| formula | space group | case | method | remark | result |
|---|---|---|---|---|---|
| isolated system of one neutral nickel atom and one neutral zirconium atom | - | unrestricted formalism, lowest electronic state obtained | scalar-relativistic r2SCAN | - | expectation value of the total spin-squared operator S² at r = 0.25 Å 0.00; expectation value of the total spin-squared operator S² at r = 0.3 Å 0.00; expectation value of the total spin-squared operator S² at r = 0.35 Å 0.00; expectation value of the total spin-squared operator S² at r = 0.4 Å 0.00; expectation value of the total spin-squared operator S² at r = 0.45 Å 0.00; expectation value of the total spin-squared operator S² at r = 0.5 Å 0.00 |
| isolated system of one neutral antimony atom and one neutral thallium atom | - | lowest-energy state found, zero impact parameter, as a function of c.m. collision energy | scalar-relativistic LDA | not checked against measurements | r$_{min}$(E = 300 eV) 1.034 Å; r$_{min}$(E = 1000 eV) 0.775 Å; r$_{min}$(E = 3000 eV) 0.570 Å |
| a Ge dangling bond (backed by two Ge and one O) near the interface of Al2O3 on Ge(001) | - | 0.8 Å into the Ge from interface 1, the upper (001) face of Ge against Al2O3 | HSE06 hybrid DFT | one site in one model | spin-only total magnetic moment of the supercell, charge state +1 0.00 μ_B; d$_{min}$ of the Ge atom (bond to O, q = +1) 1.812 Å; IAO charge on the germanium atom (q = +1) 0.67 e |
| beta-gallium sesquioxide | - | substitutional carbon impurity at the oxygen site (C$_\text{O}$), charge +1, spin 1/2, on the O site with 3 Ga at a mean 1.87 Å, about Cs symmetry, nucleus: Ga with 5 O at 1.91 to 2.10 Å and 1 C at 2.27 Å, 2.27 Å from the atom with the most spin | PBEsol on HSE06 geometries | this charge is never the stable one; the isotropic part lacks core polarization | A$_{iso}$(⁶⁹Ga) 264 MHz; anisotropic part (A∥ − a$_{iso}$)/2 of the ⁶⁹Ga hyperfine interaction 27.0 MHz |
| amorphous InGaZnO4 of low density (5.53 g/cm³) | - | O atom (neighbours Ga at 1.88 Å (which has 4 O), Zn at 2.00 Å (4 O), In at 2.15 Å (6 O); 3.93 Å from the defect) at an O vacancy holding two H (charge 0; as two H on metals; the missing O was bonded to 1 Ga and 2 Zn; nearest metals Zn at 1.7 Å, Ga at 2.2 Å, Zn at 2.6 Å, Zn at 3.3 Å and Ga at 3.7 Å) | LAK on r2SCAN geometries | such values missed their lab check; a learned potential made the glass; includes a lasting rearrangement of the glass; the sign means little, as η is near 1 | ¹⁷O QCC (C_Q) 3.09 MHz; quadrupolar asymmetry parameter η$_Q$ 0.90 |
| zincblende indium monophosphide | F-43m, #216 | substitutional calcium impurity at the indium site (Ca$_\text{In}$) | HSE06 hybrid DFT | not checked against measurements | upper limit of the stable charge-state range 0.00 e; lowest stable charge state -1 e |
| oxygen-vacancy–nitrogen complex near the interface of an amorphous SiO$_2$ film on amorphous InGaZnO$_4$ | - | z = 0.7 Å into amorphous InGaZnO$_4$, with z = 0 at interface 2 | HSE06 hybrid DFT | one site in one model; the glass itself may hold the carrier; this method missed its lab check | Fermi level above the amorphous InGaZnO$_4$ VBM at which charge states +1 and -1 have equal formation energy 1.91 eV |
| rutile SnO2 | P42/mnm | vacancy of Sn next to interstitial H, in its lowest form at each charge | HSE06 hybrid DFT | the supercell may bias an open shell's anisotropy; not checked against measurements | Fermi level above E$_V$ at which the stable charge state changes between -2 and -3, for a hydrostatic volume change of -1.5% 2.160 eV; Fermi level above E$_V$ at which the stable charge state changes between -2 and -3, for a hydrostatic volume change of +1.5% 2.117 eV; defect level E(-2/-3) − E$_v$, (001) biaxial strain of -2% 2.153 eV; defect level E(-2/-3) − E$_v$, (001) biaxial strain of +2% 2.136 eV; (-2/-3) charge transition level above the VBM at -1% strain under uniaxial stress along [100], most favorable defect orientation 2.153 eV; (-2/-3) charge transition level above the VBM at +1% strain under uniaxial stress along [100], most favorable defect orientation 2.150 eV |
| bare RuAl(110) surface | - | surface Ru atom (bonded to H, 6 Al and 4 Ru, and to C of the adsorbate; 0.1 Å above the adsorbate-free surface's top heavy atom; one of 2 alike) beside intact adsorbed (2,4-dimethylpentadienyl)(ethylcyclopentadienyl)ruthenium, surface concentration Γ = 1.00 nm⁻² | PBEsol ΔSCF on r2SCAN+rVV10 geometries | its lab check passed, but had no case like this; partly dissociated, with a bond stretched by over 18%; its calibration, in a metal, may not carry over | Ru 3d5/2 XPS peak position on a Fermi-referenced binding-energy scale calibrated with one measured line 278.79 eV |
| polar o-phase (Pca21) Hf$_{0.5}$Zr$_{0.5}$O$_2$ (001) film with 2 layers of metal ions and vacuum on both sides | - | polar axis c, Hf and Zr in alternate planes, 1×2 cell, with 1 × (O²⁻ added on the positive face and O²⁻ taken off on the negative face) per 53 Å² cell, faces named by its polarization as cut | HSE06 on r2SCAN+rVV10 geometries | not checked against measurements | energy of the parent bulk crystal relative to the bulk monoclinic (P21/c) phase 67.1 meV per cation |
| gas-phase reaction SbCl2(OiPr) → SbCl2 + OiPr | - | - | r2SCAN-D4//PBE0-D3(BJ) | not checked against measurements | BDE at 298 K 295.9 kJ/mol |
| wurtzite GaN containing 8.33 at.% indium relative to total cations | - | fully relaxed, single Ga$_{44}$In$_4$N$_{48}$ SQS, single domain | DFT (PBEsol) | not checked against measurements | piezoelectric coefficient e$_{33}$ 0.79 C m⁻²; piezoelectric coefficient e$_{31}$ -0.45 C m⁻²; piezoelectric coefficient e$_{15}$ -0.30 C m⁻²; e$_{31}$,f -0.65 C m⁻² |
| amorphous Ga-Zn oxide (Ga:Zn = 1:5) | - | O atom (bonded to 1 Ga and 2 Zn at 1.85 to 1.98 Å), defect-free, quenched sample 1 | r2SCAN meta-GGA | such values missed their lab check; a learned potential made the glass | ¹⁷O QCC (C_Q) 4.69 MHz; quadrupolar asymmetry parameter η$_Q$ 0.14 |
| Pt grown pseudomorphically on Zr(0001) | - | - | r2SCAN+rVV10 | - | lattice mismatch strain with respect to the film's own fcc (111) (positive for a film in tension) 16.5 % |
| rock salt GaN with Hf on 6.25% of the cation sites and compensating vacancies on 2.08% of the cation sites | - | stress-free, one quasi-random Ga44Hf3N48 cell | HSE06 on r2SCAN+rVV10 geometries | the same calculation in r2SCAN+rVV10 missed its lab check | energy relative to the wurtzite phase 780.3 meV per formula unit |
| first transition state in the aqueous cleavage of the Si-O bond of Si(OSiH3)3-OH (a cluster model of SiO2) by HO2⁻ (keeping its O-O bond) | - | 3 further explicit waters, etchant at 1 mol/L, associative path; at this point: Si-O forms | B3LYP-D4/C-PCM | - | length of the Si–O bond to the leaving group 1.642 Å; imaginary-mode frequency ν$_i$ (magnitude) 99 cm-1; interatomic distance r(Si-O) for the developing bond 2.303 Å; ∠(forming bond, bond to LG) 82 degrees |